SnSi3Ge4 (Pmm2, #25), -1.5% biaxial strain in the (001) plane / r2SCAN / lattice parameter a: 3.955 Å / cell parameter along the b axis: 7.924 Å / unit-cell parameter c: 5.741 Å / mass per unit volume: 4.555 g/cc / average nearest-neighbor distance: 2.411 Å / shortest Sn–neighbor distance in the first coordination shell: 2.572 Å